Simulation summary

With GGA-PBEsol, we obtain for CaMg₃C₄N₈ [R3̄m] an enthalpy of formation of -0.7 eV atom⁻¹.